{"formula": "monoclinic HfO2", "case": "substitutional rhodium impurity at the hafnium site, total magnetization (μB): 1 for q = -2, 0 for q = -3, metastable minimum for q = -3", "xc": "hybrid DFT (HSE06)", "ΔQ (-2/-3) [amu^½ Å]": 7.56, "largest atomic displacement between the -2 and -3 charge states [Å]": 0.99}
{"formula": "beta-Si3N4", "case": "substitutional osmium impurity at the silicon site, N↑ − N↓ equivalent to 1 μB at q = +1 and 0 μB at q = 0", "xc": "hybrid DFT (HSE06)", "ΔQ (+1/0) [amu^½ Å]": 1.66, "largest atomic displacement between the +1 and 0 charge states [Å]": 0.10}
{"formula": "Si", "case": "platinum on a lattice site complexed with hydrogen in an interstitial position, N↑ − N↓ equivalent to 0 μB at q = +1 and 1 μB at q = 0", "xc": "DFT (r2SCAN)", "ΔQ (+1/0) [amu^½ Å]": 2.94, "largest atomic displacement between the +1 and 0 charge states [Å]": 0.49}